non-crystalline SiO2 with 4.1 surface OH groups per square nanometer, HfCl4 adsorbed on a full inhibitor layer of acetic acid (bound by AcOH + OH* → C2H3O2* + H2O; 3.4 per nm²), 1.45 nm² cell, gas at 10 Pa by transition-state theory on r2SCAN+rVV10 (remark: not checked against measurements; one patch of a glass that a learned potential made; the slab has a lower form; with estimated vibrations) => common logarithm of the fraction of sites occupied by the intact molecule at equilibrium at 250 °C, disregarding reactions -0.7